DFT results

Q: What does DD-PBE0 on HSE06 geometries give for a substitutional B impurity next to a substitutional Mg impurity (B_C–Mg_C) in diamond (C) (charge +1, spin 1, about C3v symmetry, nucleus: C with 4 C at 1.48 to 1.55 Å, 1.48 Å from the atom with the most spin, mean of 3 alike)?
A: The ¹³C Fermi contact term a is -7.05 MHz, the ¹³C anisotropic hyperfine parameter b (A∥ = a + 2b) is 0.95 MHz and the Voronoi spin population of the atom is 0.002 electrons.

Task: estimate the r²SCAN on HSE06 geometries result for C on the Si site next to F incorporated on the C sublattice (C_Si–F_C) in 4H-SiC (P63mc) (4H polytype, charge +2, spin 1/2, on the hexagonal site of Si and the quasi-cubic site of C, about Cs symmetry, nucleus: C with 4 Si at 1.88 to 1.89 Å, 4.42 Å from the atom with the most spin, mean of 2 alike) (remark: in a test radical the isotropic part was over 25% off the all-electron value).
Answer: ¹³C Fermi contact term a 23.3 MHz and ¹³C anisotropic hyperfine parameter b (A∥ = a + 2b) 1.47 MHz